Sn4AgPt3 (space group P6_3/mmc) by BEEF-vdW → net magnetic moment μ 0.00 μB/atom
BeAl2C2 (space group P3m1) by r²SCAN → net magnetic moment μ 0.00 μB/atom
V4Tm3TlO16 (space group P-4m2) by r²SCAN (remark: 4f moments left out) → net magnetic moment μ 0.00 μB/atom
Tl3CaHgTa3O14 (space group R-3m) by r2SCAN+rVV10 → net magnetic moment μ 0.00 μB/atom
MoSn5Cd6Cu12Te18Se5Br (space group P1) by r2SCAN+rVV10 (remark: the magnetic order is undecided) → net magnetic moment μ 0.06 μB/atom
PdMg2Te2 (space group I-42d) by r²SCAN → net magnetic moment μ 0.00 μB/atom
AlBiBa2O6 (space group Fm-3m) by r²SCAN → net magnetic moment μ 0.00 μB/atom
Ba2GaGeN (space group P21/m) by r2SCAN+rVV10 → net magnetic moment μ 0.00 μB/atom
GaGeSe (space group R-3m) by vdW-DF-cx → net magnetic moment μ 0.00 μB/atom
Ga2Zr9C6 (space group P-3m1) by r²SCAN → net magnetic moment μ 0.00 μB/atom
NiCr3Ru4(BO3)8 (space group R-3) by r2SCAN+U (remark: the magnetic order is undecided) → net magnetic moment μ 0.15 μB/atom
PtNb2Se6 (space group P-3m1) by r²SCAN (remark: the magnetic order is undecided) → net magnetic moment μ 0.20 μB/atom
AlFe3Si2 (space group P6/mmm) by r²SCAN → net magnetic moment μ 0.00 μB/atom
ordered Sr8BiZr1.5Ti5.5O24 (space group P1) by r2SCANh → net magnetic moment μ 0.00 μB/atom
Ta3Ti2HfLaN10 (space group Amm2) by r²SCAN → net magnetic moment μ 0.00 μB/atom
Mn15RuN16 (space group Im-3m) by r²SCAN → net magnetic moment μ 0.10 μB/atom
Rh3LiO6 (space group Cm) by r²SCAN (remark: the magnetic order is undecided) → net magnetic moment μ 0.00 μB/atom
GaBa3N3 (space group P2_1/c) by r2SCAN+rVV10 → net magnetic moment μ 0.00 μB/atom
CuIr2Rh2 (space group R-3m) by r²SCAN → net magnetic moment μ 0.00 μB/atom
AlAs (space group Pbca) by HSE → net magnetic moment μ 0.00 μB/atom
SrLa9Al2N8 (space group P4mm) by r²SCAN (remark: the magnetic order is undecided) → net magnetic moment μ 0.05 μB/atom
InBa2As2F (space group P4_2/mcm) by r2SCAN+rVV10 → net magnetic moment μ 0.00 μB/atom
ScCsO2 (space group P6_3/mmc) by HSE → net magnetic moment μ 0.00 μB/atom
Ca2Ge3 (space group P2_1/m) by r²SCAN → net magnetic moment μ 0.00 μB/atom